At the r²SCAN+rVV10 level, monoclinic LiSbSe2 (space group C2/c) shows a net magnetization of 0.00 μ_B/atom.
At the r²SCAN level, cubic GdLi2Pb6 (space group F-43m) shows a net magnetization of 0.00 μ_B/atom.